When rhombohedral Ga5P2Sb3 (R3m, #160) is calculated with PET-OMAD-S (machine-learned potential), the volume per atom is 25.0 A^3/atom.
When Ni2C (I4/mcm) is calculated with BEEF-vdW, the volume per atom is 8.9 A^3/atom.
When tetragonal ScZrTi2P2 (I4mm, #107) is calculated with GGA-PBEsol, the volume per atom is 16.0 A^3/atom.
We ran GGA-PBEsol on cubic Rb3AsS4 (rubidium tetrathioarsenate) (I-43m, #217) and found that its volume per atom is 30.8 A^3/atom.
We ran PET-OMAD-S (machine-learned potential) on orthorhombic Hf2TiSnZn2N2 (Amm2, #38) and found that its volume per atom is 14.5 A^3/atom.
When tetragonal Mg4Ag3Al (P4/mmm, #123) is calculated with r²SCAN, the volume per atom is 18.2 A^3/atom.
When LaCoPb2Si (Fmm2) is calculated with HSE, the volume per atom is 22.5 A^3/atom.
We ran HSE on hexagonal Ga2AlSb3 (P63mc, #186) and found that its volume per atom is 29.1 A^3/atom.
When monoclinic Ni2AgSn4 (C2/m, #12) is calculated with r2SCAN+rVV10, the volume per atom is 19.5 A^3/atom.
When tetragonal Co2PtRh12 (I4/m, #87) is calculated with HSE, the volume per atom is 13.6 A^3/atom.
When trigonal Zn3S2Se (P3m1, #156) is calculated with PET-MAD-S 1.6 (machine-learned potential), the volume per atom is 20.6 A^3/atom.
When orthorhombic Pd2P (Cmc21, #36) is calculated with HISS, the volume per atom is 14.3 A^3/atom.
When tetragonal ZrTa2Al4 (I4/mmm, #139) is calculated with r2SCAN+SOC, the volume per atom is 17.4 A^3/atom.
We ran r²SCAN on hexagonal BaPtO3 (barium platinate) (P63mc, #186) and found that its volume per atom is 15.7 A^3/atom.
When MgCr5Se8 (F-43m) is calculated with r²SCAN, the volume per atom is 21.6 A^3/atom.
We ran GGA-PBEsol on monoclinic Ga2AlAsTe2S (Cm, #8) and found that its volume per atom is 26.5 A^3/atom.